Simulation summary

At the PBEsol level, Ga7NP6 in I-4m2 (remark: without LO-TO splitting) shows a maximum zone-center phonon frequency (no LO-TO splitting) of 453 cm⁻¹.